Ge adatom on Ru(10-10) by transition-state theory on RPBE with PBEsol's prefactor (remark: the same calculation in r2SCAN+rVV10 missed its lab check on barriers; the program warned about an electronic state; the slab's magnetism may be an artefact) -> hop frequency per pathway in the easiest direction at 25 °C 240000 s⁻¹, hop frequency per pathway in the easiest direction at 100 °C 9e+06 s⁻¹, hop frequency per pathway in the easiest direction at 250 °C 5.6e+08 s⁻¹, hop frequency per pathway in the easiest direction at 400 °C 5.6e+09 s⁻¹
single Cu adatom on Al(111) with Zr in a quarter of its top layer by transition-state theory on PBEsol with r2SCAN+rVV10's prefactor (remark: not checked against measurements; the adatom is metastable, as it's lower once it enters or rearranges the surface; the added element's arrangement is assumed; only a scale, as the barrier is under 3 kT) -> hop frequency per pathway in the easiest direction at 250 °C 4e+11 s⁻¹, hop frequency per pathway in the easiest direction at 400 °C 6.5e+11 s⁻¹
single Sn adatom on diamond(111):H with every top C atom bearing one H by transition-state theory on HSE06//r2SCAN+rVV10 (remark: the same calculation in r2SCAN+rVV10 missed its lab check on barriers; the prefactor is assumed, and may be tenfold off; only a scale, as the barrier is under 3 kT) -> hop frequency per pathway in the easiest direction at 25 °C 2.4e+12 s⁻¹, hop frequency per pathway in the easiest direction at 100 °C 3.7e+12 s⁻¹, hop frequency per pathway in the easiest direction at 250 °C 6.4e+12 s⁻¹, hop frequency per pathway in the easiest direction at 400 °C 9.3e+12 s⁻¹
a single Ag adatom on W(110) under 3% of biaxial tension by transition-state theory on PBEsol with r2SCAN+rVV10's prefactor (remark: not checked against measurements) -> hop frequency per pathway in the easiest direction at 25 °C 6e+07 s⁻¹, hop frequency per pathway in the easiest direction at 100 °C 3.7e+08 s⁻¹, hop frequency per pathway in the easiest direction at 250 °C 3e+09 s⁻¹, hop frequency per pathway in the easiest direction at 400 °C 9.4e+09 s⁻¹
a single Sb adatom on Ir(100) by transition-state theory on RPBE with r2SCAN+rVV10's prefactor (remark: the same calculation in r2SCAN+rVV10 missed its lab check on barriers) -> hop frequency per pathway in the easiest direction at 25 °C 4.8e-05 s⁻¹, hop frequency per pathway in the easiest direction at 100 °C 0.11 s⁻¹, hop frequency per pathway in the easiest direction at 250 °C 740 s⁻¹, hop frequency per pathway in the easiest direction at 400 °C 99000 s⁻¹
Ta adatom on Mg(0001) by transition-state theory on PBEsol with r2SCAN+rVV10's prefactor (remark: the same calculation in r2SCAN+rVV10 missed its lab check on barriers; only a scale, as the barrier is under 3 kT) -> hop frequency per pathway in the easiest direction at 25 °C 1.4e+11 s⁻¹, hop frequency per pathway in the easiest direction at 100 °C 2.2e+11 s⁻¹, hop frequency per pathway in the easiest direction at 250 °C 3.7e+11 s⁻¹, hop frequency per pathway in the easiest direction at 400 °C 4.9e+11 s⁻¹
a single P adatom on monolayer h-BN by transition-state theory on r2SCAN+rVV10 (remark: this method missed its lab check on barriers; functionals disagree on its spin; the prefactor is assumed, and may be tenfold off; only a scale, as the barrier is under 3 kT) -> hop frequency per pathway in the easiest direction at 25 °C 5.3e+12 s⁻¹, hop frequency per pathway in the easiest direction at 100 °C 6.9e+12 s⁻¹, hop frequency per pathway in the easiest direction at 250 °C 1e+13 s⁻¹, hop frequency per pathway in the easiest direction at 400 °C 1.3e+13 s⁻¹
Ag adatom on Os(0001) by transition-state theory on PBEsol with r2SCAN+rVV10's prefactor (remark: the same calculation in r2SCAN+rVV10 missed its lab check on barriers) -> hop frequency per pathway in the easiest direction at 25 °C 3.2e+10 s⁻¹
Cr adatom on Cu(111) by transition-state theory on RPBE with r2SCAN+rVV10's prefactor (remark: the same calculation in r2SCAN+rVV10 missed its lab check on barriers; only a scale, as the barrier is under 3 kT) -> hop frequency per pathway in the easiest direction at 25 °C 6.2e+11 s⁻¹, hop frequency per pathway in the easiest direction at 100 °C 7.4e+11 s⁻¹, hop frequency per pathway in the easiest direction at 250 °C 9.1e+11 s⁻¹, hop frequency per pathway in the easiest direction at 400 °C 1e+12 s⁻¹
Mn/ML-WS<sub>2</sub> (single adatom) at 3% biaxial tension by transition-state theory on HSE06//r2SCAN+rVV10 with r2SCAN+rVV10's prefactor (remark: the same calculation in r2SCAN+rVV10 missed its lab check on barriers; the program warned about an electronic state; may depend on the cell and k-mesh; functionals disagree on its spin) -> hop frequency per pathway in the easiest direction at 25 °C 5.3e+08 s⁻¹, hop frequency per pathway in the easiest direction at 100 °C 3e+09 s⁻¹, hop frequency per pathway in the easiest direction at 250 °C 2.2e+10 s⁻¹, hop frequency per pathway in the easiest direction at 400 °C 6.5e+10 s⁻¹
S adatom on Mo(211) by transition-state theory on RPBE (remark: the same calculation in r2SCAN+rVV10 missed its lab check on barriers; the prefactor is assumed, and may be tenfold off) -> hop frequency per pathway in the easiest direction at 25 °C 7.4e+08 s⁻¹, hop frequency per pathway in the easiest direction at 100 °C 5.7e+09 s⁻¹, hop frequency per pathway in the easiest direction at 250 °C 6.3e+10 s⁻¹, hop frequency per pathway in the easiest direction at 400 °C 2.6e+11 s⁻¹
single H atom adsorbed on monolayer 1T-HfSe<sub>2</sub> by transition-state theory on rev-vdW-DF2 with r2SCAN+rVV10's prefactor (remark: the same calculation in r2SCAN+rVV10 missed its lab check on barriers) -> hop frequency per pathway in the easiest direction at 25 °C 5.7e+10 s⁻¹, hop frequency per pathway in the easiest direction at 100 °C 1.6e+11 s⁻¹, hop frequency per pathway in the easiest direction at 250 °C 5.1e+11 s⁻¹, hop frequency per pathway in the easiest direction at 400 °C 1e+12 s⁻¹
isolated Al adatom on H-terminated 4H-SiC(0001) (one H per topmost Si) by transition-state theory on PBEsol (remark: the same calculation in r2SCAN+rVV10 missed its lab check on barriers; the prefactor is assumed, and may be tenfold off; only a scale, as the barrier is under 3 kT) -> hop frequency per pathway in the easiest direction at 25 °C 4.6e+11 s⁻¹, hop frequency per pathway in the easiest direction at 100 °C 9.7e+11 s⁻¹, hop frequency per pathway in the easiest direction at 250 °C 2.5e+12 s⁻¹, hop frequency per pathway in the easiest direction at 400 °C 4.4e+12 s⁻¹
one Ni atom adsorbed on the Rh(111) slab with an applied equibiaxial tensile strain of 1.5% by transition-state theory on PBEsol (remark: not checked against measurements) -> hop frequency per pathway in the easiest direction at 25 °C 5.2e+09 s⁻¹, hop frequency per pathway in the easiest direction at 100 °C 1.8e+10 s⁻¹, hop frequency per pathway in the easiest direction at 250 °C 7.7e+10 s⁻¹
one W atom adsorbed on the Ta(110) slab with an applied equibiaxial tensile strain of 3% by transition-state theory on PBEsol with r2SCAN+rVV10's prefactor (remark: not checked against measurements) -> hop frequency per pathway in the easiest direction at 25 °C 0.00039 s⁻¹, hop frequency per pathway in the easiest direction at 100 °C 0.60 s⁻¹, hop frequency per pathway in the easiest direction at 250 °C 2500 s⁻¹, hop frequency per pathway in the easiest direction at 400 °C 260000 s⁻¹
Y adatom on Zn(0001) by transition-state theory on r2SCAN+rVV10 (remark: this method missed its lab check on barriers) -> hop frequency per pathway in the easiest direction at 25 °C 3800 s⁻¹, hop frequency per pathway in the easiest direction at 100 °C 250000 s⁻¹, hop frequency per pathway in the easiest direction at 250 °C 3e+07 s⁻¹, hop frequency per pathway in the easiest direction at 400 °C 4.2e+08 s⁻¹
V(110) with a single V adatom by transition-state theory on PBEsol (remark: the same calculation in r2SCAN+rVV10 missed its lab check on barriers; functionals disagree on its spin; only a scale, as the barrier is under 3 kT) -> hop frequency per pathway in the easiest direction at 250 °C 1.6e+11 s⁻¹, hop frequency per pathway in the easiest direction at 400 °C 3e+11 s⁻¹
Mn adatom on Pt(100) by transition-state theory on PBEsol with r2SCAN+rVV10's prefactor (remark: the same calculation in r2SCAN+rVV10 missed its lab check on barriers) -> hop frequency per pathway in the easiest direction at 25 °C 0.00016 s⁻¹, hop frequency per pathway in the easiest direction at 100 °C 0.32 s⁻¹, hop frequency per pathway in the easiest direction at 250 °C 1800 s⁻¹, hop frequency per pathway in the easiest direction at 400 °C 220000 s⁻¹
Pb adatom on Pd(111) by transition-state theory on r2SCAN+rVV10 with PBEsol's prefactor (remark: this method missed its lab check on barriers; the slab's magnetism may be an artefact) -> hop frequency per pathway in the easiest direction at 25 °C 1.5e+10 s⁻¹, hop frequency per pathway in the easiest direction at 100 °C 3.6e+10 s⁻¹
single Ge atom adsorbed on monolayer 1T-PtS<sub>2</sub> by transition-state theory on r2SCAN+rVV10 (remark: this method missed its lab check on barriers; the program warned about an electronic state) -> hop frequency per pathway in the easiest direction at 25 °C 2.7e+10 s⁻¹, hop frequency per pathway in the easiest direction at 100 °C 6.5e+10 s⁻¹
a single N adatom on bare RuAl(110) by transition-state theory on r2SCAN+rVV10 with rev-vdW-DF2's prefactor (remark: this method missed its lab check on barriers; the program warned about an electronic state; the slab's magnetism may be an artefact) -> hop frequency per pathway in the easiest direction at 25 °C 2e-09 s⁻¹, hop frequency per pathway in the easiest direction at 100 °C 4.5e-05 s⁻¹, hop frequency per pathway in the easiest direction at 250 °C 4.0 s⁻¹, hop frequency per pathway in the easiest direction at 400 °C 2300 s⁻¹
Pt adatom on Nb(100) by transition-state theory on r2SCAN+rVV10 (remark: this method missed its lab check on barriers) -> hop frequency per pathway in the easiest direction at 25 °C 2.3e-11 s⁻¹, hop frequency per pathway in the easiest direction at 100 °C 9.2e-07 s⁻¹, hop frequency per pathway in the easiest direction at 250 °C 0.17 s⁻¹, hop frequency per pathway in the easiest direction at 400 °C 140 s⁻¹
single Ga adatom on NH-covered TiN(111) (θ_NH = 1 ML, occupying the next N layer's sites) by transition-state theory on RPBE (remark: the same calculation in r2SCAN+rVV10 missed its lab check on barriers; an idealized termination; the prefactor is assumed, and may be tenfold off) -> hop frequency per pathway in the easiest direction at 25 °C 2.6e+07 s⁻¹, hop frequency per pathway in the easiest direction at 100 °C 3.9e+08 s⁻¹, hop frequency per pathway in the easiest direction at 250 °C 9.4e+09 s⁻¹, hop frequency per pathway in the easiest direction at 400 °C 5.8e+10 s⁻¹
a single N adatom on bare θ-TaN(0001), ending in Ta by transition-state theory on r2SCAN+rVV10 (remark: this method missed its lab check on barriers; the slab's magnetism may be an artefact; the prefactor is assumed, and may be tenfold off) -> hop frequency per pathway in the easiest direction at 25 °C 76000 s⁻¹, hop frequency per pathway in the easiest direction at 100 °C 3.7e+06 s⁻¹, hop frequency per pathway in the easiest direction at 250 °C 3.4e+08 s⁻¹, hop frequency per pathway in the easiest direction at 400 °C 4.4e+09 s⁻¹